Simulation summary

Formula; Space group; Case; Theory; ¹⁷O isotropic hyperfine coupling constant [MHz]; Uniaxial hyperfine constant b of the oxygen-17 nucleus (A∥ = a + 2b) [MHz]; ¹⁷O quadrupole coupling constant [MHz]; EFG asymmetry (Vxx − Vyy)/Vzz; Spin-up minus spin-down electron count in the atom's Voronoi cell [electrons]; Integrated s spin density inside the atomic PAW sphere [electrons]
monoclinic hafnium oxide; P2_1/c; sulfur-sulfur pair (S_O–S_O), charge -1, spin 1/2, on the O site with 3 Hf at a mean 2.08 Å and the O site with 3 Hf at a mean 2.08 Å, about C1 symmetry, nucleus: O with 4 Hf at 2.11 to 2.26 Å, 2.11 Å from the atom with the most spin; HSE; -4.94; -6.70; 0.54; 0.35; 0.084; 0.001